DFT results

Calculations on the reaction O-AlH2(NMe3)* + NH3 → O-AlH(NH2)(NMe3)* + H2 (co-reactant's ligand exchange; following O-H* + AlH3(NMe3) → O-AlH2(NMe3)* + H2; the grafted Al is bonded to one O of the surface) on (101) face of α-cristobalite (SiO2) bearing 4.9 single silanols (≡Si–OH) per square nanometre (A_cell = 1.63 nm²) with transition-state theory on HSE06-D3(BJ)//r²SCAN+rVV10 (remark: r2SCAN+rVV10 missed its lab check on barriers; a barrierless path may exist) yield a log10 of the rate of crossing the barrier in s⁻¹ (from the gas at 1 Torr, per free site, 100 °C) of 2.6, a log10 of the rate of crossing the barrier in s⁻¹ (from the gas at 1 Torr, per free site, 200 °C) of 2.3, a log10 of the rate of crossing the barrier in s⁻¹ (from the gas at 1 Torr, per free site, 300 °C) of 2.1, a log10 of the rate of crossing the barrier in s⁻¹ (from the gas at 1 Torr, per free site, 400 °C) of 2.0, a log10 of the rate constant of crossing the barrier in s⁻¹ (from the adsorbed state, 100 °C) of 6.1 and a log10 of the rate constant of crossing the barrier in s⁻¹ (from the adsorbed state, 200 °C) of 7.3.